Within HSE06 on r²SCAN geometries, a Ga atom (bonded to 4 O; 2.94 Å from the defect) at interstitial H (charge +1; as a hydroxyl; nearest metals Zn at 2.4 Å, In at 2.6 Å, In at 2.7 Å, In at 2.8 Å and In at 2.8 Å) in a-InGaZnO4 (cooling rate 3 K/ps) (remark: such values missed their lab check; a learned potential made the glass) is found to have a quadrupole coupling C_Q of ⁷¹Ga of -10.4 MHz.